Computed values

frohbergite (FeTe2)
functional: DFT-r2SCAN
C44: 59.8 GPa
C55: 83.3 GPa
C66: 98.9 GPa

Hf2Ni2Zr3 in C2/m
functional: DFT-r2SCAN
C46: -8.8 GPa